Simulation summary

cubic carbon in Fd3̄m, No. 227, point defect Be_C, charge state 0, S = 1, approximately Cs symmetry by DD-PBE0 on HSE06 geometries -> net spin on all the Be atoms 0.22 electrons, net spin on all the C atoms 1.78 electrons
c-silicon, point defect Beᵢ, defect charge +1, electron spin 1/2, symmetry close to trigonal D3d by PBEsol on HSE06 geometries -> net spin on all the Be atoms 0.27 electrons, net spin on all the Si atoms 0.73 electrons